DFT results

BaMnTc2O6 [Pmc21]
functional: r²SCAN+U
volume: 12.1 Å^3/atom

Y2Hf5O13 [P-1]
functional: PBE
volume: 12.2 Å^3/atom

Sc2Mn3Al [P63/mmc]
functional: r2SCAN
volume: 17.3 Å^3/atom

FeClF2 [C2221]
functional: r²SCAN+U
formation enthalpy: -2.04 eV per atom

Au3In3P4 [R3m]
functional: r²SCAN+rVV10
mass density: 7.75 g/cm³
E_hull (compound itself excluded from the hull): 257 meV per atom
cohesive energy per atom: 3.34 eV per atom

LiLaCu2O4 [P42/mmc]
functional: r2SCAN
formation enthalpy: -1.87 eV per atom

MnCo3 [R-3m]
functional: r2SCAN
volume: 11.6 Å^3/atom

ReP [P213]
functional: r2SCAN
mass density: 12.71 g/cm³
cohesive energy per atom: 5.78 eV per atom
lab value: ReP (phase not stated): density = 12 g/cm³

Ba6PtTe8 [Fm-3m]
functional: r²SCAN+rVV10
formation enthalpy: -1.58 eV per atom

FeVO4 [Cmcm]
functional: r²SCAN+U
formation enthalpy: -2.07 eV per atom
lab value: FeVO4 (P-1): formation enthalpy = -277.72 kcal/mol (298 K)

NaAgBiO3 [Pnn2]
functional: r2SCAN
net spin moment: 0.00 Bohr magnetons per atom

RbNaBe2F6 [C2/m]
functional: r2SCAN
net spin moment: 0.00 Bohr magnetons per atom